| Crystal | System | Method | Remark | Surface-normal component of the infrared intensity per cell [km/mol] |
|---|---|---|---|---|
| (101)-oriented alpha-cristobalite SiO2 with 4.9 Q3 Si-OH surface sites per nm² | band of the Mo-S stretch of SH bonded to Mo (mixed with the Mo-Cl stretch of Cl bonded to Mo; one mode per cell) at the reacting site after the step O-MoCl4* + H2S → O-MoCl3(SH)* + HCl (earlier: MoCl5 binds at O-H and loses Cl as HCl), 1.6 nm² cell | GGA-PBEsol | not checked against measurements; the product may have lower forms | 1.3 |
| (2×1) reconstruction of clean Si(001) | band of the skeletal bend at C bonded to four Si (mixed with the motion of the slab's own bonds; symmetric Si-C stretch of C bonded to four Si; one mode per cell) at the reacting site after the step Si2H6(g) → Si2H5* + H* (at the two atoms of one dimer (bare Si and bare C)), 2.4 nm² cell | GGA-PBEsol | not checked against measurements; the product may have lower forms | 0.0 |